amorphous SiO2 with 4.1 OH/nm², band of the antisymmetric Si-O stretch of O bonded to two Si (one mode per cell) at the reacting site after the step O-H* + SiMe3(NEt2) → O-SiMe2(NEt2)* + CH4, 1.5 nm² cell by r2SCAN+rVV10 (remark: such values missed their lab check in r2SCAN+rVV10; one small patch, and a learned potential made the glass; the product may have lower forms) => harmonic wavenumber 1151 cm-1, harmonic wavenumber with D in place of H 1150 cm-1